Calculated properties

## monoclinic Mo4S3Se2Te3 (Pm, monoclinic), biaxially strained by +3% in the (001) plane, cell otherwise fixed
PBE+rVV10L results
calculated smallest direct gap: 0.933 eV